crystal	symmetry	functional	result
MnTi2O5	C2/c	r2SCAN+U	effective hole mass along a direction tilted 10° from the normal to the b–c plane 2.3 m₀; hole effective mass along b 3.9 m₀; hole effective mass m_h* at 10° from [001] 4.2 m₀
triclinic C₁₃H₁₃NO₄	P1̄	r2SCAN+rVV10	hole effective mass along a direction 10° from [101] 28 m₀